DFT results

crystal; space group; system; functional; remark; result; experimental value
Cs2TeS2; Cmc21; -; r²SCAN+rVV10; -; "D_calc 4.27 g/cm^3; E_compound − E_competing phases -38 meV atom⁻¹; crystal binding energy relative to isolated atoms 3.09 eV/atom"; -
Sn2TaF9; P2_13; -; r²SCAN+rVV10; -; volume per atom 18 A^3/atom; -
Zr36OsAu17C18; P-6m2; -; DFT-r2SCAN; with spin-orbit coupling; E_compound − E_competing phases 101 meV atom⁻¹; -
PtAg2; Immm; (051) slab; r²SCAN+rVV10; -; surface energy γ 1.5 J m⁻²; -
Nb4O5; P42/nmc; -; DFT-r2SCAN; -; E_compound − E_competing phases 14 meV atom⁻¹; -
MoGeSi; P4/nmm; -; DFT-r2SCAN; -; volume per atom 14 A^3/atom; -
BaSnO3; P63/mmc; -; DFT-HSE06; -; calculated band-gap energy 3.5 eV; BaSnO3 (perovskite, Pm-3m): band gap = 3.1 eV
Tm6YP3S6; P-31m; -; DFT-r2SCAN; -; volume per atom 24 A^3/atom; -
Sb4TeSe5; Cm; -; r²SCAN+rVV10; -; "D_calc 5.80 g/cm^3; E_compound − E_competing phases 17 meV atom⁻¹; crystal binding energy relative to isolated atoms 2.95 eV/atom"; -
ZrAs2; Pnma; -; DFT-PBEsol; -; formation energy -0.9 eV/atom; -
HoErOs4; P63mc; -; r²SCAN+rVV10; 4f moments left out; net magnetization 0.0 Bohr magnetons per atom; -
InHf2SbS6; P-31m; (0001) slab; DFT-r2SCAN; -; VBM depth below vacuum 5.1 eV; -